{"compound": "Ga5N2As2Sb", "space_group": "R3m", "method": "DFT (LDA)", "remark": "doubtful: it includes the strain energy of another functional's geometry", "formation energy per atom [eV atom⁻¹]": -0.06}
{"compound": "KNa2TlBrCl3", "space_group": "Pm", "system": "biaxial ε∥ = -1.5%, (001) plane", "method": "DFT-r2SCAN", "energy difference ΔE with respect to the unstrained lattice [meV/atom]": 1.204, "average in-plane stress (σxx + σyy)/2 (tensile > 0) [GPa]": -0.467}
{"compound": "Au3Ga2B", "space_group": "Pmm2", "method": "HISS+SOC", "calculated Eg [eV]": 0.00}
{"compound": "Cd4HgSe5", "space_group": "R3m", "method": "MACE-MPA-0+D3(BJ) (machine-learned potential)", "elastic stiffness coefficient c44 [GPa]": 9.39, "VRH Poisson's ratio": 0.386, "longitudinal sound velocity vl (polycrystalline) [km/s]": 3.117, "polycrystalline transverse sound velocity [km/s]": 1.345, "Debye temperature ΘD from the average sound velocity [K]": 147.1}
{"compound": "NbNi2", "space_group": "Cmcm", "system": "biaxial ε∥ = +1.6%, (001) plane", "method": "DFT-r2SCAN", "remark": "without LO-TO splitting", "ω_max(Γ) [cm⁻¹]": 238}
{"compound": "CaOBr", "space_group": "C2/m", "method": "DFT (LDA)", "remark": "doubtful", "average electron effective mass [m0]": 1.33}
{"compound": "Al6PAs5", "space_group": "P-4m2", "system": "4 GPa", "method": "TM", "average volume per atom [Å^3/atom]": 21.2}
{"compound": "Ta3B2", "space_group": "P4/mbm", "method": "DFT-PBEsol", "formation energy per atom [eV atom⁻¹]": -0.71}